Computed values

We ran LAK on r²SCAN geometries on an O atom (bonded to 1 Ga and 3 Zn; 3.89 Å from the defect) at interstitial H (charge +1; as a hydroxyl; nearest metals Ga at 2.3 Å, Zn at 2.6 Å, Zn at 2.8 Å, Ga at 3.3 Å and In at 3.5 Å) in a-InGaZnO4 at a low density of 5.24 g/cm³ (remark: such values missed their lab check; a learned potential made the glass) and found that its quadrupole coupling C_Q of ¹⁷O is -2.20 MHz.